Computed values

At the DFT (r2SCAN) level, Sn5SiC2 (R3m) shows an E_f of 0.6 eV atom⁻¹.
At the DFT (r2SCAN) level, As3GaN4 (P3m1) shows an E_f of 0.7 eV atom⁻¹.
According to DFT (r2SCAN), CNVW3 (Imm2) ((010) in-plane biaxial strain of -1.5%) has a density of states within about 0.2 eV of the Fermi energy of 0.369 states/eV per atom, a strain energy Es of 13.33 meV per atom and a half-trace of the in-plane stress tensor (compression negative) of -12.50 GPa.
In the lab, unstrained BN (zincblende, F-43m) shows a refractive index of 2.117 (visible range). At the HSE06+BSE level, c-boron nitride ((111) in-plane biaxial strain of +1%) shows a n_BSE(589 nm) of 2.258.